First-principles data

gaseous AuMe3(PMe3), name: trimethyl(trimethylphosphine)gold by binary-encounter-Bethe (BEB) theory on G0W0 levels//ωB97X-D3(BJ) (remark: not checked against measurements) → total electron-impact ionization cross section at 70 eV 31.4 Å², total electron-impact ionization cross section at 100 eV 30.2 Å², total electron-impact ionization cross section at 200 eV 23.6 Å², total electron-impact ionization cross section at 500 eV 13.7 Å², total electron-impact ionization cross section at 1000 eV 8.27 Å²
TaC (Fm-3m), free-standing 0.89 nm thick (100) film, 4 atomic layers, 300 K, current along [011] by PBEsol + non-self-consistent spin-orbit coupling on rescaled r²SCAN geometries (remark: not checked against measurements) → ballistic-limit G/W 11.5 G₀/nm, conductance per unit cross-section in the ballistic limit 1.00 ×10¹⁵ S/m², conductance per unit cross section relative to bulk in the ballistic limit 0.930, fraction of bulk conductivity at the same constant scattering time 0.783
MgAl2O4 glass, reaction Mg-O + HF → Mg-F + H-O of one molecule with one Mg-O bond, lowest-lying among such bonds considered by r²SCAN on r²SCAN+rVV10 geometries (remark: the same calculation in r2SCAN+rVV10 missed its lab check on reaction energies; a learned potential made the glass; the search is unsure in glasses with a metal; the attacked bond doesn't fully break; includes a lasting rearrangement of the glass) → product-state energy with the free molecule plus empty glass as the zero of energy (negative = more stable) -1.73 eV
clean InN (11-20) facet, reaction GeH4(g) → GeH3* + H* (dissociative adsorption; GeH3 goes to the N atom and H to the In atom) at two bonded surface atoms (bare In and bare N), 1.40 nm² surface cell by transition-state theory on RPBE//r²SCAN+rVV10 (remark: r2SCAN+rVV10 missed its lab check on barriers) → base-10 logarithm of the per-site rate (s⁻¹, per free site) of barrier crossing from the gas at 1 Torr and 400 °C -4.0, base-10 logarithm of the per-site rate (s⁻¹, per free site) of barrier crossing from the gas at 1 Torr and 550 °C -2.8, base-10 logarithm of the per-site rate (s⁻¹, per free site) of barrier crossing from the gas at 1 Torr and 700 °C -1.9
short-circuited Ir(110)/Pca2_1-ZrO2(001)/Ir(110) heterostructure, 8 cation planes thick, fcc Ir strained to fit the film, abrupt single-domain model, polarization counted from cubic fluorite, polarized from bottom to top, with one O moved from the film's outermost layer into the electrode at the top interface, one per 80 Å², neutral cell, planes counted from the interface that the polarization points away from by r²SCAN+rVV10 (remark: not checked against measurements; an electrode reconstructed; the defect may be spread over several sites) → mean QTAIM charge of the cations in cation plane 7 2.67 e, mean QTAIM charge of the cations in cation plane 8 2.43 e
ordered Hf0.5Zr0.5O2 (#7), Cr-on-Hf substitution (Cr_Hf), spin-polarized, total moment 3 μB at charge state -1 and 4 μB at charge state -2 by HISS (remark: the host also self-traps holes; such values missed their lab check) → vertical optical emission energy, defect to valence band, charge -2 before capture 3.05 eV, vertical valence-band-to-defect transition energy, initial charge -1 6.23 eV
Si3H8* → SiH3SiH2SiH2* + H* on CoSi(100) (Co/Si-terminated) with 1.3 nm⁻² of preadsorbed N,N'-diisopropylacetamidinate, 1.56 nm² cell, iPr-amd: N,N'-diisopropylacetamidinate by harmonic transition-state theory on RPBE//rev-vdW-DF2 (remark: no saddle, as the path falls straight to the products) → log₁₀(k_−1/s⁻¹), reverse step, per site with θ = 1 for each reacting adsorbate, T = 300 °C 11.5, log₁₀ of the reaction probability per gas-surface collision at 300 °C, without blocking by the layer 0.0
a-GaZnO (Ga:Zn = 1:1), Ga atom (bonded to 4 O; 3.97 Å from the defect) at interstitial H (charge -1; as a hydroxyl; nearest metals Zn at 2.2 Å, Ga at 2.5 Å, Zn at 2.5 Å, Zn at 2.7 Å and Ga at 3.0 Å) by HSE06 on r²SCAN geometries (remark: such values missed their lab check; a learned potential made the glass; metals trap two of the electrons; the sign means little, as η is near 1) → gallium-71 quadrupolar coupling C_Q -17.4 MHz
β-gallium oxide, Be–Li complex (Be_Ga–Li_i), charge +1, spin 1/2, on the Ga site with 4 O at a mean 1.84 Å, about Cs symmetry, nucleus: O with 1 Be at 1.56 Å and 2 Ga at 1.83 to 1.94 Å, 2.93 Å from the atom with the most spin, mean of 2 alike by PBEsol on HSE06 geometries → ¹⁷O Fermi contact term -3.28 MHz, ¹⁷O anisotropic hfi parameter (A∥ − a)/2 -11.9 MHz, ¹⁷O quadrupolar coupling constant C_Q 4.19 MHz, local spin population from Voronoi analysis 0.074 electrons
Sc-N bond breaking by F⁻(aq) in ScN modeled as a Sc(OH)2(H2O)-NHSc(OH)2(H2O) cluster, 3 additional explicit waters, etchant concentration 1 mol/L, via initial coordination of the entering group to the metal by ωB97M-V/SMD//B3LYP-D4 (remark: this method missed its lab check; includes the metal's uptake of water; the metal may hold too few waters; forms with a further bridge, which can be much lower, were left out) → electronic energy of the entrance-channel complex relative to the separated-reactant asymptote -154.3 kJ/mol, product complex (PC) electronic energy relative to infinitely separated reactants -226.0 kJ/mol
Sn-O bond breaking by H3PO4(aq) in SnO modeled as a Sn(OH)-OSnOH cluster, 3 additional explicit waters, etchant concentration 1 mol/L, via initial coordination of the entering group to the metal by ωB97M-V/SMD//B3LYP-D4 (remark: this method missed its lab check; rough, as its top isn't a saddle; the metal has fewer neighbors than in many solids, so may react far more easily than its film; the metal may hold too few waters; ωB97M-V's barriers on metals are below measured ones; forms with a further bridge, which can be much lower, were left out) → ΔG‡ component at 25 °C from the electronic energy in vacuum -25.3 kJ/mol, implicit-solvent correction to the activation free energy at 25 °C 45.6 kJ/mol, contribution of the zero-point energy change to the free energy of activation at 25 °C 0.6 kJ/mol, thermal enthalpy part of the Gibbs energy barrier at 25 °C -5.6 kJ/mol, entropic barrier −TΔS‡ at 25 °C 13.3 kJ/mol
amorphous mixed oxide of indium, gallium and zinc in the atomic proportions 5:1:6, In atom (bonded to 5 O at 2.11 to 2.19 Å), defect-free, melt-quenched sample 5 by HSE06 on r²SCAN geometries (remark: such values missed their lab check, which had only other elements; a learned potential made the glass) → ¹¹⁵In nuclear quadrupole coupling constant (C_Q) 194 MHz
monoclinic zirconia, La–Sc complex (La_Zr–Sc_Zr), charge -1, spin 1/2, about C1 symmetry, nucleus: Zr with 7 O at 2.06 to 2.23 Å, 3.11 Å from the atom with the most spin by r²SCAN on HSE06 geometries (remark: this charge is never the stable one; the isotropic part lacks core polarization; in a test radical the isotropic part was over 25% off the all-electron value) → b(⁹¹Zr) (axial hf coupling, A∥ = a + 2b) 0.26 MHz
monoclinic HfO2 (P21/c), Ca on Hf's site next to interstitial Cu, charge 0, spin 1/2, about C1 symmetry, nucleus: Cu with 4 O at 1.90 to 1.94 Å, 1 Ca at 2.52 Å and 1 Hf at 2.58 Å, part of the defect and with the most spin by PBEsol on HSE06 geometries (remark: transition-metal guests' couplings missed their lab check; much of the isotropic part may be the PAW potential's error; the orbital term is left out, and may be large) → ⁶³Cu isotropic hyperfine constant -237 MHz
Al2O3 on Al0.25Ga0.75N(0001), Ga atom (bonded to 3 N at 1.87 to 1.88 Å; 2.4 Å from the defect's centre; 3.3 Å into the Al0.25Ga0.75N from the interface at the Ga face (0001) of Al0.25Ga0.75N) at an N vacancy (charge +3; 4.0 Å into the Al0.25Ga0.75N from the interface at the Ga face (0001) of Al0.25Ga0.75N) in a stack by HSE06 hybrid DFT (remark: one small model of the interface; the glass has partly ordered) → q_IAO(Ga) in the ground state 0.89 e
zircon-type hafnium silicate, P–Si complex (P_Si–Si_Hf), charge 0, spin 1/2, about C1 symmetry, nucleus: Hf with 8 O at 2.11 to 2.26 Å, 6.21 Å from the atom with the most spin by r²SCAN on HSE06 geometries (remark: the isotropic part lacks core polarization) → isotropic component of the ¹⁷⁷Hf hyperfine tensor 2.45 MHz, ¹⁷⁷Hf dipolar HFC A_dip (A∥ = A_iso + 2A_dip) 0.12 MHz